beta-stannous pyrophosphate (P-1, no. 2) / r²SCAN / shear modulus: 14.0 GPa / Young's modulus: 33.1 GPa / Poisson ratio: 0.18 / density: 3.95 g/cm³ / hydrostatic bulk modulus: 14.6 GPa / universal anisotropy index: 3.8 [measured: Sn2P2O7 (amorphous): density 4.009 g/cm³ (289.6 K, amorphous powder)]
Ca2Sb (I4/mmm) / r2SCAN+rVV10 / shear modulus: 30.3 GPa / Young's modulus: 72.2 GPa / Poisson ratio: 0.19 / density: 3.58 g/cm³ / hydrostatic bulk modulus: 38.5 GPa / universal anisotropy index: 0.12 [measured: Ca2Sb (I4mm): density 3.65 g/cm³ (single crystal)]